Computed values

When one impact of a neutral 25 eV Ar atom on adsorbate-free monoclinic ZrO₂(1̄11) (incident along the normal, aimed at a point 0.1 Å from the highest Zr atom, on a line that passes 1.71 Å from O at the top and 0.10 Å from Zr 0.9 Å below the top, slab at 0 K) is calculated with r²SCAN+rVV10 on r²SCAN geometries (remark: not checked against measurements; one trajectory, not a mean; too near zero to tell its sign), the ΔE from the pre-impact slab and free projectile to the relaxed slab and everything that left it, at rest is 0.06 eV.

We ran ωB97M-V/SMD//B3LYP-D4 on silicon–oxygen bond rupture by HF together with a second HF in water for the Si(CH₃)₂(OH)–OSi(OH)₃ cluster representing a low-k organosilicate (3 further explicit waters, etchant at 1 mol/L, its parts already together, associative path) (remark: this method missed its lab check) and found that its gas-phase electronic term ΔE‡_gas of the Gibbs energy of activation at 25 °C is 28.6 kJ mol⁻¹, its solvation part of ΔG_act (continuum model, T = 25 °C) is -27.9 kJ mol⁻¹, its zero-point component ΔE_ZPE of the Gibbs activation energy at 25 °C is 11.5 kJ mol⁻¹, its thermal enthalpy part of the Gibbs energy barrier at 25 °C is -0.5 kJ mol⁻¹ and its entropic contribution (−TΔS‡) to the Gibbs free energy of activation at 25 °C is 54.9 kJ mol⁻¹.

We ran CCSD(T) with measured sublimation enthalpies on the reaction Al(C2H5)3(g) + 1/2 [Cu(Me-amd)]2(g) → Cu(s) + Al(Me-amd)(C2H5)2(g) + C2H4(g) + 1/2 H2(g) (Me-amd: N,N'-dimethylacetamidinate) and found that its ΔH_rxn(298 K) is -0.91 eV.

When a Zn atom (neighbours O at 1.92, 1.95 and 1.99 Å; H at 1.62 Å; nearest metal Zn at 2.92 Å; 1.62 Å from the defect) at an O vacancy holding two H (charge 0; as two H on metals; the missing O was bonded to 3 In and 1 Zn; nearest metals Zn at 1.9 Å, In at 2.1 Å, In at 2.2 Å, In at 2.8 Å and In at 3.0 Å) in In-Zn-O in the amorphous phase (In:Zn at. ratio 1:1) is calculated with r²SCAN ΔSCF (remark: not checked against measurements; a learned potential made the glass), the zinc 2p core-level binding energy minus its mean value in the film without defects is 0.32 eV.

We ran harmonic transition-state theory on RPBE//rev-vdW-DF2 on the bond-breaking step HCOOH* → CHOH* + oxygen adatom on molybdenum (321) with a preadsorbed (CH₃)₃CN density of 3.0 nm⁻² (1.67 nm² cell) (remark: the layer rearranges into a lower form than its reference; the layer has a lower arrangement that the search missed; counts from the reactant's rearranged layer; the search may have missed a lower arrangement of the layer) and found that its log10(kf/s⁻¹) at 200 °C is 5.8, its log10(kf/s⁻¹) at 300 °C is 7.1, its log10(kf/s⁻¹) at 400 °C is 8.1 and its lg(k_rev/s⁻¹) at 300 °C, site-normalised, unit coverages is -4.9.

We ran r²SCAN+rVV10 on a substrate-free Hf₀.₅Zr₀.₅O₂ film with a thickness of 10 cation layers, cut parallel to the (111) plane of the polar Pca21 crystal (polar axis c, Hf and Zr in alternate planes, with 1 × (F⁻ added on the positive face and O replaced by F on the negative face) per 45 Å² cell) (remark: not checked against measurements; the k-mesh can miss a band edge) and found that its ionization energy at the positive polar face is 7.37 eV, its IP on the negative side of the polarization is 6.53 eV, its electron affinity of the positive polar surface is 3.46 eV, its electron affinity χ of the negatively poled surface is 2.63 eV and its calculated band gap (counting any surface states) is 3.9 eV.

When the reaction Mg(CF3COO)* + F* + CF3COOH(g) → Mg(CF3COO)2* + HF(g) at a top Mg atom (originally bonded to 5 F) on (110) surface of MgF₂ (1.58 nm² cell) is calculated with r²SCAN+rVV10 (remark: not checked against measurements; a state may be metastable), the ligand-uptake reaction energy is 0.21 eV.

We ran RPBE-D3//r²SCAN+rVV10 on GaMe3 adsorbed on β-Si3N4(0001) with 6.0 Si-H and 6.0 NH per nm² (coverage 0.67 per nm², intact) (remark: not checked against measurements) and found that its electronic adsorption energy ΔE_ads, exothermic negative is -0.65 eV.

When one impact of a neutral 5 eV O atom on ML WSe₂ (incident along the normal, on a line that passes 0.51 Å from Se at the top and 1.48 Å from W 1.7 Å below the top, slab at 0 K, at the moment of the greatest force on the projectile) is calculated with r²SCAN+rVV10 on r²SCAN geometries (remark: not checked against measurements; one trajectory, not a mean), the relative potential energy (reference: substrate at rest, projectile far from the surface) is 3.57 eV.

We ran r²SCAN+rVV10 on an N atom (bonded to 3 C, and to Ti of the surface) of intact adsorbed NEt3 on (001)-oriented anatase TiO₂ after surface hydroxylation (4.7 × 10¹⁴ terminal OH groups/cm²) (coverage 0.78 per nm²) (remark: the real surface's full reconstruction is left out; at best metastable, as a reacted form is lower) and found that its bonded N–C distance is 1.49 Å, its N(adsorbate)-Ti(surface) bond distance is 2.52 Å and its perpendicular height above the outermost heavy atom of the adsorbate-free substrate is 1.0 Å.

When the band of the symmetric C-H stretch of CH3 bonded to Si (3 modes per cell) at the reacting site before the step O-SiMe3* + ZnEt2 → O-ZnEt* + SiMe3Et (earlier: SiMe3(NMe2) binds at O-H and loses NMe2 as HNMe2) on surface-hydroxylated α-Al₂O₃(0001) with bridge-bonded OH at an areal density of 15.3 nm⁻² (1.4 nm² cell) is calculated with rev-vdW-DF2 (remark: not checked against measurements), the infrared band strength per cell for out-of-plane polarisation is 2.0 km/mol.

We ran LAK on r²SCAN geometries on an O atom (bonded to 3 Ga; 2.78 Å from the defect) at interstitial H (charge -1; as H on metal; nearest metals Zn at 1.7 Å, Ga at 1.7 Å, Ga at 2.8 Å, Ga at 3.0 Å and Ga at 3.4 Å) in Ga-Zn-O in the amorphous phase (Ga:Zn at. ratio 2:1) (remark: such values missed their lab check; a learned potential made the glass; usually not the lowest form at this charge) and found that its NQCC C_Q for ¹⁷O is 5.62 MHz.

When an O atom (bonded to 2 In and 1 Ga; 3.17 Å from the defect) at an O vacancy (charge 0; the missing O was bonded to 1 In, 2 Ga and 1 Zn; nearest metals In at 1.6 Å, Ga at 1.7 Å, Ga at 2.3 Å, Zn at 2.8 Å and Ga at 3.4 Å) in amorphous In-Ga-Zn oxide (In:Ga:Zn = 2:3:1) is calculated with HSE06 on r²SCAN geometries (remark: such values missed their lab check; a learned potential made the glass; the sign means little, as η is near 1), the NQCC C_Q for ¹⁷O is 2.00 MHz.

When polar orthorhombic (Pca21) Hf₀.₂₅Zr₀.₇₅O₂ with Ca on 6.25% of the cation sites and compensating vacancies on 3.12% of the O sites (stress-free, one quasi-random Zr23Hf7Ca2O62 cell) is calculated with r²SCAN+rVV10, the effective coordination number of Ca is 5.9, the average first-shell bond length of Ca is 2.310 Å, the effective coordination number of Zr is 6.5, the average first-shell bond length of Zr is 2.139 Å, the effective coordination number of Hf is 6.6 and the average first-shell bond length of Hf is 2.125 Å.

When an O atom (neighbours Zn at 1.92 Å (which has 3 O), Zn at 2.01 Å (4 O), Zn at 2.05 Å (4 O), Zn at 2.07 Å (6 O); 2.24 Å from the defect) at an O vacancy with one H 3.2 Å away (charge -1; as H on metal; the missing O was bonded to 4 Zn; the metals nearest to the vacant site are Zn at 1.5 Å, Zn at 1.6 Å, Zn at 2.0 Å, Zn at 2.7 Å and Zn at 3.2 Å) in In-Zn-O in the amorphous phase (In:Zn at. ratio 1:3) is calculated with r²SCAN (remark: not checked against measurements; a learned potential made the glass; it may ionize in a larger cell; metals trap two of the electrons, and in HSE06 such forms are almost never as stable as charge +1; without the cell's charged background, about 0.2 eV higher per unit of positive charge; with the core hole its sign may differ), the O 1s binding energy shift without final-state effects, relative to the O average in the defect-free film is -0.50 eV and the initial-state chemical shift of the O 1s XPS binding energy from the same atom's defect-free value is -0.60 eV.

We ran DD-r²SCAN on Be on Ga's site next to Ti on Ga's site in β-Ga2O3 in C2/m (in its lowest form at each charge) (remark: not checked against measurements) and found that its relaxation volume in charge state 0 is -6.1 Å^3, its slope of the defect formation energy versus biaxial strain in the (001) plane (tensile positive) for charge state 0 is 121 meV/% and its strain derivative of the defect formation energy under uniaxial tension along [100], charge state 0 is 17 meV/%.

We ran RPBE ΔSCF on r²SCAN+rVV10 geometries on a surface Al atom (bonded to 9 Al, and to W of the adsorbate; 0.1 Å below the adsorbate-free surface's top heavy atom) beside the adsorbed product of the step WF5* → WF4* + F* (earlier: WF6 dissociates at its bond to F) on Al(111) (clean surface) (coverage 0.91 per nm²) (remark: its lab check passed, but had no case like this; not fully relaxed in its magnetic state; may be in another magnetic state; the product may have lower forms) and found that its Al 2p3/2 binding energy (referenced to the Fermi level, calibrated to one measured line) is 72.44 eV and its Al 2p3/2 chemical shift referenced to the substrate's own Al 2p3/2 line is -0.20 eV.

When an O atom (bonded to 3 In; 3.83 Å from the defect) at an O vacancy holding one H (charge +1; as H on metal; the missing O was bonded to 3 In and 1 Ga; nearest metals In at 2.0 Å, In at 2.1 Å, Ga at 2.1 Å, In at 2.7 Å and Ga at 3.7 Å) in In-Ga-O in the amorphous phase (In:Ga at. ratio 3:1) is calculated with LAK on r²SCAN geometries (remark: such values missed their lab check; a learned potential made the glass), the NQCC C_Q for ¹⁷O is 4.44 MHz.

When a substitutional Ca impurity at the Hf site adjacent to a substitutional N impurity at the O site in monoclinic hafnium oxide (in its lowest form at each charge) is calculated with HSE06 (remark: not checked against measurements), the (+1/0) CTL above the VBM is 2.07 eV, the pressure coefficient of the energy separation from the VBM up to the (+1/0) level is -24 meV/GPa and the rate of change with pressure of EC − ET for the (+1/0) level is 25 meV/GPa.

When a substitutional Ga impurity at the Sn site adjacent to the O vacancy in rutile tin dioxide (charge +2, spin 1/2, about Cs symmetry, nucleus: Sn with 6 O at 2.02 to 2.20 Å, 2.2 Å from the atom with the most spin) is calculated with PBEsol on HSE06 geometries (remark: the isotropic part lacks core polarization), the ¹¹⁹Sn isotropic hyperfine parameter is 149 MHz and the ¹¹⁹Sn dipolar hyperfine coupling T (A∥ = a_iso + 2T) is 4.25 MHz.

When a substitutional Ru impurity at the Si site in orthorhombic rhodium silicide in Pnma (rich limits set by the pure elements or spontaneous vacancies, ignoring other compounds) is calculated with optB86b-vdW on r²SCAN geometries (remark: not checked against measurements), the solution energy of Ru under Rh-rich conditions, relative to bulk Ru is 2.27 eV and the solution energy of Ru under Si-rich conditions, relative to bulk Ru is 3.84 eV.

We ran RPBE + harmonic transition-state theory on rescaled r²SCAN geometries and vibrations on N migration by the interstitial mechanism in WSi2 in I4/mmm (in the fastest direction, within the (001) plane, under 1 bar of N2, as if the solution stayed dilute and no compound formed) (remark: not checked against measurements) and found that its log10 permeability in atoms/(m·s) at 100 °C is -37.8, its log10 permeability in atoms/(m·s) at 400 °C is -13.1 and its log10 permeability in atoms/(m·s) at 800 °C is -1.7.

When the transition state for F penetration into the Al-terminated NiAl(100) surface (the most weakly bound atom of an adsorbed layer of 10.6 F atoms/nm² (7 per cell), with the others left on the surface, between its most stable site on the surface and that up to 2.15 Å deep) is calculated with rev-vdW-DF2 (remark: the saddle leads to a state with a displaced host atom), the maximum displacement of a substrate atom due to all F atoms in the supercell is 1.74 Å and the lattice distortion energy of the host per cell, induced by all F atoms together is 1.85 eV.

When polar orthorhombic (Pca21) HfO₂ with Er on 6.25% of the cation sites and compensating vacancies on 1.56% of the O sites ((111) film at +2% biaxial strain, one quasi-random Hf30Er2O63 cell, uniform polarization reversal through the tetragonal structure) is calculated with HSE06 on r²SCAN+rVV10 geometries (remark: not checked against measurements; the tetragonal structure is distorted), the ferroelectric switching energy barrier is 47.5 meV per formula unit.